DFT results

Crystal & Symmetry & System & Method & Result \\
\hline
Ca3Ag7Zn2 & C2/m & neutral point defect Ag_Ca (20-fold site), 36-atom cell, from the pure elements & PET-OMAD-S (machine-learned potential) & defect formation energy 1.4 eV \\
FeZn2 (0 0 1) surface & I41/amd & 16.3 Å film & GGA-PBEsol & vacuum work function 4.6 eV \\